DFT results

- NaHSe (space group P2_1/m, No. 11): r²SCAN (remark: doubtful) hole mass (harmonic mean over directions) 0.707 m_e
- SrTiSi2O7 (space group Cmcm, No. 63): r2SCAN+D3(BJ) static dielectric constant 9.4
- PtSSe (space group C2/m, No. 12), (100) biaxial strain, ε = -1.2%: r2SCAN+D3(BJ) volume 20.9 Å³ per atom
- Mg2AuAs (space group Fm-3m, No. 225): optB88-vdW longitudinal speed of sound in a polycrystal 3.937 km/s, transverse speed of sound in a polycrystal 2.009 km/s, elastic Debye temperature 251.7 K
- SrScInSnO6 (space group R3, No. 146): evGW0@r2SCAN calculated band gap 4.51 eV
- Mg5ZnO6 (space group R32, No. 155), (0001) biaxial strain, ε = -0.5%: LDA calculated band gap 2.80 eV
- LuAlTa2O8 (space group P2/m): PBEsol (remark: doubtful: two programs disagree under PBEsol) mean lattice thermal conductivity at 300 K 7.073 W/(m K), mean lattice thermal conductivity at 300 K with a single isotope of each element 7.075 W/(m K)
- NaCl-type CaSe: PET-OMAD-S (machine-learned potential) volume 25.3 Å³ per atom
- BaTiN2 (space group P4/nmm, No. 129): PBEsol formation energy -1.42 eV per atom
- LaZn2GaGe (space group Imm2): WC density of states within about 0.2 eV of the Fermi level 0.289 states/eV per atom
- Ba2Mg3In (space group R-3m): PBEsol lowest optical phonon at the zone centre (negative if imaginary) 78.59 cm⁻¹
- TiMoInC (space group P-6m2): BLYP density of states within about 0.2 eV of the Fermi level 0.545 states/eV per atom